{"compound": "rhombohedral PdPt2Ca4", "space_group": "No. 166", "system": "(0001) facet, 7.9 Å slab", "method": "r2SCAN", "mean NN distance [Å]": 2.975, "separation of the film's two opposite outermost atomic planes [Å]": 6.045, "smallest interatomic separation [Å]": 2.944}
{"compound": "hexagonal AmCl3", "space_group": "No. 176", "system": "(0001) facet, 8.2 Å slab", "method": "PBEsol", "mean NN distance [Å]": 2.686, "separation of the film's two opposite outermost atomic planes [Å]": 6.839, "smallest interatomic separation [Å]": 2.661}
{"compound": "hexagonal Ga3ZnSc3Ge2", "space_group": "No. 189", "system": "(10-10) facet, 17.6 Å slab", "method": "r2SCAN", "mean NN distance [Å]": 2.627, "separation of the film's two opposite outermost atomic planes [Å]": 16.17, "smallest interatomic separation [Å]": 2.515}
{"compound": "tetragonal CdGeN2", "space_group": "No. 122", "system": "(110) facet, 6.9 Å slab", "method": "HSE06", "mean NN distance [Å]": 1.895, "separation of the film's two opposite outermost atomic planes [Å]": 5.852, "smallest interatomic separation [Å]": 1.748}
{"compound": "RbNa2AuO2", "space_group": "Pnnm", "system": "(001) surface, 10.1 Å film", "method": "HSE06", "mean NN distance [Å]": 2.228, "separation of the film's two opposite outermost atomic planes [Å]": 8.047, "smallest interatomic separation [Å]": 1.995}
{"compound": "tetragonal CdRb2Cl2Br2", "space_group": "No. 139", "system": "(100) facet, 10.4 Å slab", "method": "HSE06", "mean NN distance [Å]": 2.856, "separation of the film's two opposite outermost atomic planes [Å]": 8.250, "smallest interatomic separation [Å]": 2.582}
{"compound": "ZrTi2Sn2Se10", "space_group": "C2/m", "system": "sheet, 1 layer", "method": "r²SCAN+D3(BJ)", "mean NN distance [Å]": 2.608, "vertical height h between the lowest and highest atoms [Å]": 3.242, "a-axis lattice constant [Å]": 3.712, "lattice parameter b [Å]": 32.35}
{"compound": "hexagonal RuMoNbC", "space_group": "No. 187", "system": "(11-20) facet, 6.0 Å slab", "method": "r2SCAN", "mean NN distance [Å]": 2.182, "separation of the film's two opposite outermost atomic planes [Å]": 4.888, "smallest interatomic separation [Å]": 2.033}
{"compound": "monoclinic Au2Ba8P", "space_group": "No. 12", "system": "(100) facet, 13.2 Å slab", "method": "PBEsol", "mean NN distance [Å]": 3.123, "separation of the film's two opposite outermost atomic planes [Å]": 10.71, "smallest interatomic separation [Å]": 2.976}
{"compound": "LaAuO", "space_group": "R-3m", "system": "(11-20) surface, 10.1 Å film", "method": "HSE06", "mean NN distance [Å]": 2.486, "separation of the film's two opposite outermost atomic planes [Å]": 8.517, "smallest interatomic separation [Å]": 2.277}
{"compound": "monoclinic UCaBa2O6", "space_group": "No. 14", "system": "(010) facet, 9.1 Å slab", "method": "HSE06", "mean NN distance [Å]": 2.140, "separation of the film's two opposite outermost atomic planes [Å]": 8.109, "smallest interatomic separation [Å]": 1.906}
{"compound": "orthorhombic Ti5C4O", "space_group": "No. 71", "system": "(001) facet, 15.2 Å slab", "method": "r2SCAN", "mean NN distance [Å]": 2.077, "separation of the film's two opposite outermost atomic planes [Å]": 13.65, "smallest interatomic separation [Å]": 1.997}
{"compound": "monoclinic Pd5Pt2", "space_group": "No. 12", "system": "(001) facet, 18.2 Å slab", "method": "r2SCAN", "mean NN distance [Å]": 2.722, "separation of the film's two opposite outermost atomic planes [Å]": 17.23, "smallest interatomic separation [Å]": 2.670}
{"compound": "monoclinic ScO2", "space_group": "No. 12", "system": "(010) facet, 8.4 Å slab", "method": "HSE06", "mean NN distance [Å]": 1.838, "separation of the film's two opposite outermost atomic planes [Å]": 6.843, "smallest interatomic separation [Å]": 1.416}
{"compound": "trigonal Rh3Mn2Sb", "space_group": "No. 164", "system": "(11-20) facet, 8.7 Å slab", "method": "PBEsol", "mean NN distance [Å]": 2.568, "separation of the film's two opposite outermost atomic planes [Å]": 6.914, "smallest interatomic separation [Å]": 2.509}
{"compound": "Cu2SnBi", "space_group": "P-3m1", "system": "(10-10) surface, 3.7 Å film", "method": "r2SCAN", "mean NN distance [Å]": 2.605, "separation of the film's two opposite outermost atomic planes [Å]": 2.157, "smallest interatomic separation [Å]": 2.534}
{"compound": "rhombohedral Mo4NbTa2Ti", "space_group": "No. 166", "system": "(11-20) facet, 6.8 Å slab", "method": "r2SCAN", "mean NN distance [Å]": 2.734, "separation of the film's two opposite outermost atomic planes [Å]": 4.517, "smallest interatomic separation [Å]": 2.702}
{"compound": "L21 GaCu2Sc", "system": "(110) facet, 8.6 Å slab", "method": "r2SCAN", "mean NN distance [Å]": 2.584, "separation of the film's two opposite outermost atomic planes [Å]": 6.991, "smallest interatomic separation [Å]": 2.541}
{"compound": "Ag3Al", "space_group": "P-6m2", "system": "(11-20) surface, 8.7 Å film", "method": "r2SCAN", "mean NN distance [Å]": 2.720, "separation of the film's two opposite outermost atomic planes [Å]": 7.112, "smallest interatomic separation [Å]": 2.648}
{"compound": "tetragonal MnCr2V", "space_group": "No. 139", "system": "(100) facet, 4.0 Å slab", "method": "PBEsol", "mean NN distance [Å]": 2.243, "separation of the film's two opposite outermost atomic planes [Å]": 2.090, "smallest interatomic separation [Å]": 2.211}
{"compound": "tetragonal PtRhScY", "space_group": "No. 99", "system": "(110) facet, 9.4 Å slab", "method": "r2SCAN", "mean NN distance [Å]": 2.730, "separation of the film's two opposite outermost atomic planes [Å]": 7.409, "smallest interatomic separation [Å]": 2.612}
{"compound": "InZnPt", "system": "(110) film, about 11 Å thick, with aluminum in place of the outermost indium", "method": "PBEsol", "mean NN distance [Å]": 2.537, "vertical height h between the lowest and highest atoms [Å]": 8.361, "distance from a substituent to the closest unsubstituted atom of the slab [Å]": 2.420}
{"compound": "orthorhombic PtTe5", "space_group": "No. 65", "system": "(100) facet, 8.2 Å slab", "method": "r2SCAN", "mean NN distance [Å]": 2.756, "separation of the film's two opposite outermost atomic planes [Å]": 6.816, "smallest interatomic separation [Å]": 2.546}
{"compound": "Ni2AgSn", "space_group": "Ama2", "system": "(010) surface, 9.6 Å film", "method": "r2SCAN", "mean NN distance [Å]": 2.519, "separation of the film's two opposite outermost atomic planes [Å]": 8.248, "smallest interatomic separation [Å]": 2.431}
{"compound": "trigonal BiSeBr", "space_group": "No. 156", "system": "sheet, 2 ML", "method": "HSE06+D3", "mean NN distance [Å]": 2.906, "vertical height h between the lowest and highest atoms [Å]": 9.979, "mean interlayer distance [Å]": 6.559}
{"compound": "trigonal Ni2Co", "space_group": "No. 164", "system": "(0001) facet, 6.0 Å slab", "method": "PBEsol", "mean NN distance [Å]": 2.425, "separation of the film's two opposite outermost atomic planes [Å]": 3.938, "smallest interatomic separation [Å]": 2.425}
{"compound": "cubic V4SiSe8", "space_group": "No. 216", "system": "(001) facet, 10.0 Å slab", "method": "PBEsol", "mean NN distance [Å]": 2.360, "separation of the film's two opposite outermost atomic planes [Å]": 7.802, "smallest interatomic separation [Å]": 2.330}
{"compound": "orthorhombic MoTiHf2N2", "space_group": "No. 38", "system": "(010) facet, 7.5 Å slab", "method": "r2SCAN", "mean NN distance [Å]": 2.122, "separation of the film's two opposite outermost atomic planes [Å]": 6.439, "smallest interatomic separation [Å]": 2.047}
{"compound": "orthorhombic HgBa2Sb2", "space_group": "No. 36", "system": "(100) facet, 4.9 Å slab", "method": "HSE06", "mean NN distance [Å]": 3.004, "separation of the film's two opposite outermost atomic planes [Å]": 7.395, "smallest interatomic separation [Å]": 2.809}
{"compound": "rhombohedral SnPbPo2", "space_group": "No. 166", "system": "(10-10) facet, 8.0 Å slab", "method": "HSE06", "mean NN distance [Å]": 3.074, "separation of the film's two opposite outermost atomic planes [Å]": 7.114, "smallest interatomic separation [Å]": 3.006}
{"compound": "rhombohedral AuCa2O2Br", "space_group": "No. 166", "system": "(11-20) facet, 9.4 Å slab", "method": "HSE06", "mean NN distance [Å]": 2.227, "separation of the film's two opposite outermost atomic planes [Å]": 8.344, "smallest interatomic separation [Å]": 1.993}
{"compound": "CoPt2", "space_group": "I41/amd", "system": "(001) surface, 22.9 Å film", "method": "r2SCAN", "mean NN distance [Å]": 2.670, "separation of the film's two opposite outermost atomic planes [Å]": 21.19, "smallest interatomic separation [Å]": 2.627}